According to transition-state theory on optB88-vdW//r2SCAN+rVV10 (no better than guessing on published processes), the initial uptake of (cyclopentadienyl)tris(dimethylamido)hafnium after the inhibitor N,N-dimethylaniline (100 Pa; a full layer wherever it stays) on bare Ru(0001) versus amorphous HfO2 with 6.7 OH per nm² (precursor at 10 Pa) (remark: r2SCAN+rVV10 missed its lab check on sticking probabilities; first steps on ideal surfaces, not a film's selectivity; one patch of a glass that a learned potential made; this approach missed its lab check on selectivity; uptake on Ru(0001) may be too high) has a log10 of the uptake rate ratio of Ru(0001) to HfO2 at 150 °C of -16.1, a log10 of the uptake rate ratio of Ru(0001) to HfO2 at 250 °C of -15.1 and a log10 of the uptake rate ratio of Ru(0001) to HfO2 at 350 °C of -14.4.